Calculated properties

formula & system & functional & remark & result \\
\hline
a-InGaZnO (In:Ga:Zn = 4:1:1) & O atom (bonded to 3 In and 1 Zn; to 3 In without the defect; 2.84 Å from the defect) at an O vacancy with one H 4.1 Å away (charge -1; as H on metal; the missing O was bonded to 3 In and 1 Ga; the metals nearest to the vacant site are In at 1.6 Å, In at 1.7 Å, In at 2.5 Å, In at 3.3 Å and In at 3.4 Å) & LAK on r2SCAN geometries & such values missed their lab check; a learned potential made the glass; it may ionize in a larger cell; metals trap two of the electrons, and in HSE06 such forms are almost never as stable as charge +1 & quadrupole coupling C_Q of ¹⁷O -1.78 MHz \\
non-crystalline Ga$_{2}$O$_{3}$ & O atom (bonded to 3 Ga; 2.45 Å from the defect) (the higher in coupling of 2 such) at interstitial H (charge -1; as a hydroxyl; nearest metals Ga at 2.5 Å, Ga at 2.6 Å, Ga at 3.1 Å, Ga at 3.1 Å and Ga at 3.2 Å) & LAK on r2SCAN geometries & such values missed their lab check; a learned potential made the glass; metals trap two of the electrons; includes a lasting rearrangement of the glass & quadrupole coupling C_Q of ¹⁷O 6.51 MHz \\
a-InGaZnO (In:Ga:Zn = 3:1:2) & O atom (neighbours Ga at 1.94 Å (which has 4 O), In at 2.22 Å (5 O), In at 2.22 Å (5 O), In at 2.30 Å (6 O); 1.67 Å from the defect) at an O vacancy (charge +2; the missing O was bonded to 2 In, 1 Ga and 1 Zn; nearest metals In at 2.0 Å, Ga at 2.1 Å, In at 2.6 Å, Zn at 2.8 Å and Zn at 3.2 Å) & LAK on r2SCAN geometries & such values missed their lab check; a learned potential made the glass; includes a lasting rearrangement of the glass; the sign means little, as η is near 1 & quadrupole coupling C_Q of ¹⁷O 1.88 MHz; field-gradient asymmetry η 0.93 \\
non-crystalline In$_{2}$O$_{3}$ & O atom (of a hydroxyl; neighbours In at 2.24 Å (which has 5 O), In at 2.33 Å (6 O), In at 2.34 Å (6 O); H at 0.971 Å; 0.97 Å from the defect) at interstitial H (charge -1; as a hydroxyl; nearest metals In at 2.5 Å, In at 2.6 Å, In at 2.6 Å, In at 2.7 Å and In at 3.0 Å) & LAK on r2SCAN geometries & such values missed their lab check; a learned potential made the glass; it may ionize in a larger cell; metals trap two of the electrons, and in HSE06 such forms are almost never as stable as charge +1; includes a lasting rearrangement of the glass & quadrupole coupling C_Q of ¹⁷O -5.75 MHz; field-gradient asymmetry η 0.25 \\
amorphous In-Ga oxide (In:Ga = 2:1) & O atom (bonded to 3 In and 1 Ga at 2.06 to 2.34 Å), defect-free, quenched sample 5 & LAK on r2SCAN geometries & such values missed their lab check; a learned potential made the glass & quadrupole coupling C_Q of ¹⁷O 1.50 MHz \\
amorphous In-Zn oxide (In:Zn = 2:1) & O atom (bonded to 1 In and 3 Zn; 2.59 Å from the defect) at interstitial H (charge -1; as H on metal; nearest metals In at 1.8 Å, Zn at 2.2 Å, Zn at 2.5 Å, In at 2.7 Å and In at 3.0 Å) & LAK on r2SCAN geometries & such values missed their lab check; a learned potential made the glass; usually not the lowest form at this charge; includes a lasting rearrangement of the glass & quadrupole coupling C_Q of ¹⁷O 1.63 MHz \\
amorphous gallium zinc oxide with an atomic Ga:Zn ratio of 1:2 & O atom (bonded to 1 Ga and 2 Zn; 2.00 Å from the defect) at interstitial H (charge -1; as a hydroxyl; nearest metals Ga at 2.3 Å, Ga at 2.5 Å, Ga at 2.5 Å, Zn at 3.0 Å and Zn at 3.5 Å) & r2SCAN & such values missed their lab check; a learned potential made the glass; metals trap two of the electrons, and in HSE06 such forms are almost never as stable as charge +1 & quadrupole coupling C_Q of ¹⁷O 4.51 MHz; field-gradient asymmetry η 0.47 \\
amorphous gallium zinc oxide with an atomic Ga:Zn ratio of 2:1 & O atom (bonded to 3 Ga; 3.17 Å from the defect) at an O vacancy (charge 0; the missing O was bonded to 2 Ga and 1 Zn; nearest metals Ga at 1.5 Å, Ga at 1.7 Å, Zn at 2.6 Å, Zn at 3.2 Å and Ga at 3.6 Å) & LAK on r2SCAN geometries & such values missed their lab check; a learned potential made the glass; the sign means little, as η is near 1 & quadrupole coupling C_Q of ¹⁷O -5.08 MHz \\
amorphous In-Ga-Zn oxide (In:Ga:Zn = 2:1:3) & O atom (bonded to 1 In, 1 Ga and 2 Zn; 2.84 Å from the defect) at an O vacancy (charge 0; the missing O was bonded to 3 In and 1 Zn; nearest metals In at 1.9 Å, Zn at 2.3 Å, In at 2.4 Å, In at 2.5 Å and Zn at 2.8 Å) & LAK on r2SCAN geometries & such values missed their lab check; a learned potential made the glass; it may ionize in a larger cell & quadrupole coupling C_Q of ¹⁷O -2.17 MHz \\
a-InGaZnO (In:Ga:Zn = 3:1:1) & O atom (bonded to 3 In and 1 Ga; 3.10 Å from the defect) at an O vacancy (charge +2; the missing O was bonded to 2 In and 2 Zn; nearest metals Zn at 2.2 Å, In at 2.5 Å, Zn at 2.6 Å, In at 2.7 Å and Zn at 3.6 Å) & r2SCAN & such values missed their lab check; a learned potential made the glass & quadrupole coupling C_Q of ¹⁷O 4.55 MHz; field-gradient asymmetry η 0.77 \\
amorphous In-Ga oxide (In:Ga = 1:5) & O atom (bonded to 3 In and 1 Ga; 3.07 Å from the defect) at an O vacancy holding two H (charge 0; as two H on metals; the missing O was bonded to 3 Ga; nearest metals Ga at 2.0 Å, Ga at 2.1 Å, Ga at 2.5 Å, Ga at 3.4 Å and In at 3.5 Å) & HSE06 on r2SCAN geometries & such values missed their lab check; a learned potential made the glass & quadrupole coupling C_Q of ¹⁷O -2.71 MHz \\
amorphous indium zinc oxide with an atomic In:Zn ratio of 5:1 & O atom (bonded to 4 In; 2.75 Å from the defect) at an O vacancy holding two H (charge 0; as two H on metals; the missing O was bonded to 2 In and 1 Zn; nearest metals Zn at 1.9 Å, In at 2.2 Å, In at 2.4 Å, Zn at 3.2 Å and In at 3.4 Å) & r2SCAN & such values missed their lab check; a learned potential made the glass; the structure isn't a minimum in HSE06 & quadrupole coupling C_Q of ¹⁷O 3.42 MHz; field-gradient asymmetry η 0.83 \\
a-InGaZnO (In:Ga:Zn = 5:1:6) & O atom (bonded to 4 Zn; 3.17 Å from the defect) at an O vacancy holding one H (charge -1; as H on metal; the missing O was bonded to 2 In and 2 Zn; nearest metals Zn at 1.8 Å, In at 1.9 Å, In at 1.9 Å, Zn at 2.5 Å and Zn at 3.1 Å) & HSE06 on r2SCAN geometries & such values missed their lab check; a learned potential made the glass; the structure isn't a minimum in HSE06; metals trap two of the electrons, and in HSE06 such forms are almost never as stable as charge +1 & quadrupole coupling C_Q of ¹⁷O -2.00 MHz \\
amorphous indium zinc oxide with an atomic In:Zn ratio of 1:5 & O atom (bonded to 4 Zn; 3.27 Å from the defect) at interstitial H (charge -1; as a hydroxyl; nearest metals Zn at 2.4 Å, Zn at 2.5 Å, Zn at 2.7 Å, Zn at 2.8 Å and In at 2.8 Å) & r2SCAN & such values missed their lab check; a learned potential made the glass; it may ionize in a larger cell; metals trap two of the electrons, and in HSE06 such forms are almost never as stable as charge +1; includes a lasting rearrangement of the glass & quadrupole coupling C_Q of ¹⁷O 2.56 MHz; field-gradient asymmetry η 0.80 \\
amorphous In-Ga oxide (In:Ga = 1:2) & O atom (bonded to 3 Ga; to 1 In and 2 Ga without the defect; 3.17 Å from the defect) at an O vacancy (charge 0; the missing O was bonded to 3 Ga; nearest metals Ga at 1.4 Å, Ga at 1.6 Å, Ga at 2.3 Å, In at 3.2 Å and In at 3.7 Å) & HSE06 on r2SCAN geometries & such values missed their lab check; a learned potential made the glass; includes a lasting rearrangement of the glass & quadrupole coupling C_Q of ¹⁷O 4.79 MHz \\
amorphous gallium zinc oxide with an atomic Ga:Zn ratio of 5:1 & O atom (bonded to 3 Ga; 3.77 Å from the defect) at interstitial H (charge +1; as a hydroxyl; nearest metals Ga at 2.3 Å, Zn at 2.3 Å, Ga at 2.6 Å, Ga at 2.7 Å and Ga at 2.8 Å) & HSE06 on r2SCAN geometries & such values missed their lab check; a learned potential made the glass; includes a lasting rearrangement of the glass & quadrupole coupling C_Q of ¹⁷O 5.94 MHz \\